SnPbBr4 in C2/m, monoclinic was studied in rev-vdW-DF2 (remark: doubtful), where its hole mass (harmonic mean over directions) equals 2.005 m_e.

A sheet of Sn2TiS6 in C2/m, monoclinic (2 layers) was studied in LDA, where its mean electron effective mass equals 0.97 m_e.

A (11-20) film of Y2C (yttrium hypocarbide) (about 7 Å thick, with Sc for the outermost Y) was studied in HSE, where its theoretical band gap equals 0.00 eV.

Within PET-OMat-S (machine-learned potential), NiTiGe2 in Pmn2_1, orthorhombic is found to have a shear modulus (Hill average) of 31.99 GPa and a Young's modulus (Hill average) of 87.60 GPa.

Mo2WTa2(010) surface in Fmmm, orthorhombic (6.8 Å film) was studied in LDA, where its density of states within about 0.2 eV of the Fermi level equals 0.993 states/eV per atom.

β-gallia(100) surface in C2/m, monoclinic (17.9 Å film) was studied in HSE06@PBE, where its ionization energy equals 8.39 eV.

Within GGA-PBEsol, Fe substituting for Ti in NiAs-type TiAs in P63/mmc (under -0.8% of biaxial strain in the (0001) plane, 1 in 18) is found to have a lattice constant a of 3.583 Å, a lattice constant c of 6.071 Å, a mean distance from the doped site to its 6 nearest neighbours of 2.489 Å and a change in volume per atom of -0.685 %.

Within WC, Sn4Cu(110) surface in Ccce, orthorhombic (11.1 Å film) is found to have a work function of 4.07 eV.